* AlGe (P-1): DFT-LDA formation energy 0.04 eV/atom